Simulation summary

r²SCAN+rVV10 gives SnWO5 (space group No. 1) a D_calc of 7.61 g cm⁻³ and a cohesive energy (E_coh) of 5.86 eV atom⁻¹.
r²SCAN gives CaMn4C3 (space group No. 123) a D_calc of 5.38 g cm⁻³, a signed distance to the hull of all other phases (positive above) of 175 meV per atom, a cohesive energy (E_coh) of 4.70 eV atom⁻¹ and an electronic DOS g(E_F) of 0.39 per eV per atom.
r²SCAN gives Fe2IrPt2 (space group I4/mmm) a D_calc of 16.50 g cm⁻³, a signed distance to the hull of all other phases (positive above) of 26 meV per atom, a cohesive energy (E_coh) of 5.81 eV atom⁻¹ and an electronic DOS g(E_F) of 0.52 per eV per atom.
r²SCAN+rVV10 predicts that ordered AgAlTe1.5S0.5 (space group No. 5) has a D_calc of 5.14 g cm⁻³, a signed distance to the hull of all other phases (positive above) of 37 meV per atom and a cohesive energy (E_coh) of 3.55 eV atom⁻¹.